compound & functional & spacing [Å] \\
\hline
Ir(111) on Ti-ended Ti2AlC(0001) (211 MAX structure) & r2SCAN+rVV10 & 2.24 \\